DFT results

crystal & space group & theory & avg. Bader charge (V) [e] & avg. Bader charge (Rh) [e] & avg. Bader charge (Pd) [e] \\
\hline
V₂RhPd intermetallic & No. 123 & r2SCAN & 1.00 & -1.07 & -0.92 \\